| Crystal | System | Functional | Result |
|---|---|---|---|
| gaseous SiI4⁺ | doublet, rearranged, cation of: silicon tetraiodide | ωB97X-D3(BJ) | zero-point vibrational energy (ZPVE) 0.117 eV; lowest harmonic frequency 52 cm-1; highest harmonic vibrational frequency 505 cm-1 |
| gaseous 2-C5F8⁺ | doublet, cation of: octafluoro-2-pentyne | ωB97X-D3(BJ) | zero-point vibrational energy (ZPVE) 1.390 eV |
| gaseous Ti(C5Me5)(OMe)⁺ | doublet, cation of: methoxo(pentamethylcyclopentadienyl)titanium | ωB97X-D3(BJ) | zero-point vibrational energy (ZPVE) 7.225 eV |
| gaseous HfEt(NMe2)2 | name: bis(dimethylamido)(ethyl)hafnium | ωB97X-D3(BJ) | zero-point vibrational energy (ZPVE) 6.170 eV |